Crystal & System & Method & Remark & O 1s BE shift (initial state only) vs. mean O BE of the defect-free film [eV] & Defect-induced initial-state shift in the O 1s binding energy of the same atom [eV] \\
\hline
amorphous In$_2$O$_3$ & O atom (bonded to 4 In; 2.73 Å from the defect) at an O vacancy holding two H (charge 0; as two H on metals; the missing O was bonded to 4 In; nearest metals In at 2.0 Å, In at 2.2 Å, In at 2.3 Å, In at 2.6 Å and In at 3.7 Å) & DFT (r2SCAN) & not checked against measurements; a learned potential made the glass; with the core hole its sign may differ & 0.11 & 0.19 \\
amorphous Ga-Zn mixed oxide with a molar Ga-to-Zn ratio of 1:5 & O atom (bonded to 3 Zn; 2.10 Å from the defect) at interstitial H (charge -1; as a hydroxyl; nearest metals Zn at 2.5 Å, Zn at 2.6 Å, Zn at 2.7 Å, Zn at 3.0 Å and Zn at 3.0 Å) & DFT (r2SCAN) & not checked against measurements; a learned potential made the glass; it may ionize in a larger cell; metals trap two of the electrons, and in HSE06 such forms are almost never as stable as charge +1; without the cell's charged background, about 0.2 eV higher per unit of positive charge; with the core hole its sign may differ & -0.80 & 0.26 \\
a-InGaZnO$_4$ at a low density of 5.24 g/cm³ & O atom (bonded to 1 In, 1 Ga and 2 Zn; 2.58 Å from the defect) at an O vacancy (charge +2; the missing O was bonded to 2 Ga and 1 Zn; nearest metals Zn at 1.7 Å, Ga at 2.6 Å, Ga at 2.8 Å, Ga at 3.6 Å and Ga at 3.7 Å) & DFT (r2SCAN) & not checked against measurements; a learned potential made the glass; includes a lasting rearrangement of the glass; without the cell's charged background, about 0.2 eV higher per unit of positive charge; with the core hole its sign may differ & 0.15 & 0.18 \\
amorphous In-Ga-Zn-O (In:Ga:Zn = 4:1:1) & O atom (bonded to 2 Ga and 1 Zn; 2.98 Å from the defect) at an O vacancy (charge 0; the missing O was bonded to 1 In and 2 Ga; nearest metals Ga at 1.4 Å, In at 1.9 Å, Ga at 2.0 Å, In at 3.5 Å and In at 3.6 Å) & DFT (r2SCAN) & not checked against measurements; a learned potential made the glass; with the core hole its sign may differ & 0.17 & -0.10 \\
amorphous In-Ga-Zn-O (In:Ga:Zn = 4:2:3) & O atom (bonded to 2 In and 1 Ga; to 3 In and 1 Ga without the defect; 3.26 Å from the defect) at interstitial H (charge -1; as a hydroxyl; nearest metals In at 2.6 Å, In at 2.7 Å, In at 3.0 Å, Zn at 3.0 Å and In at 3.2 Å) & DFT (r2SCAN) & not checked against measurements; a learned potential made the glass; metals trap two of the electrons, and in HSE06 such forms are almost never as stable as charge +1; without the cell's charged background, about 0.2 eV higher per unit of positive charge; with the core hole its sign may differ & -0.66 & -1.02 \\
amorphous Ga-Zn oxide (Ga:Zn = 2:1) & O atom (bonded to 2 Ga and 1 Zn; 1.71 Å from the defect) at interstitial H (charge -1; as a hydroxyl; nearest metals Zn at 2.4 Å, Zn at 2.5 Å, Zn at 2.6 Å, Zn at 2.8 Å and Ga at 2.8 Å) & DFT (r2SCAN) & not checked against measurements; a learned potential made the glass; metals trap two of the electrons, and in HSE06 such forms are almost never as stable as charge +1; includes a lasting rearrangement of the glass; without the cell's charged background, about 0.2 eV higher per unit of positive charge; with the core hole its sign may differ & -0.12 & 0.45 \\
amorphous In-Zn mixed oxide with a molar In-to-Zn ratio of 1:1 & O atom (bonded to 2 In and 2 Zn; 3.64 Å from the defect) at an O vacancy holding two H (charge +2; as one H on metal and a hydroxyl; the missing O was bonded to 3 In and 1 Zn; nearest metals Zn at 1.9 Å, In at 2.2 Å, In at 2.2 Å, In at 2.7 Å and Zn at 3.3 Å) & DFT (r2SCAN) & not checked against measurements; a learned potential made the glass; the structure isn't a minimum in HSE06; without the cell's charged background, about 0.2 eV higher per unit of positive charge; with the core hole its sign may differ & 0.22 & 0.23 \\
amorphous In-Ga-Zn-O (In:Ga:Zn = 1:3:6) & O atom (bonded to 4 Zn; 2.90 Å from the defect) at an O vacancy (charge 0; the missing O was bonded to 2 Ga and 1 Zn; nearest metals Ga at 1.3 Å, Ga at 1.3 Å, Zn at 3.0 Å, Zn at 3.0 Å and Zn at 3.5 Å) & DFT (r2SCAN) & not checked against measurements; a learned potential made the glass; includes a lasting rearrangement of the glass; with the core hole its sign may differ & -0.23 & -0.19 \\